Computed values

When the reaction Ru(C2H5)Cp(CO)2* → Ru(C2H5)(CO)2* + (Cp)* on Ru(10-15) precovered with 8.9 CO per nm² (1.69 nm² cell) is calculated with rev-vdW-DF2 (remark: the barrier may be far too high, as the path may not begin at the reactant's lowest pose; DFT didn't follow the whole path), the TS Ru···C distance (bond cleavage) is 2.69 Å, the abs(ν_imag) at the TS, rigid slab is 34 1/cm, the net charge on the adsorbate at the saddle point (Bader partitioning) is -0.80 e and the ZPE correction to E_a,fwd is -0.09 eV.